DFT results

Compound & Symmetry & Functional & Result \\
\hline
Hf2 Pd1 Zn1 & P4/mmm & r2SCAN & states at the Fermi level per eV per atom of its element (Hf 5d) 1.11; states at the Fermi level per eV per atom of its element (Pd 4d) 0.35; states at the Fermi level per eV per atom of its element (Zn 3d) 0.015 \\
Co1 Ni6 W2 & C2/m & r2SCAN & mean Bader basin volume (W) 13.5 Å³; mean Bader basin volume (Co) 10.7 Å³; mean Bader basin volume (Ni) 11.1 Å³ \\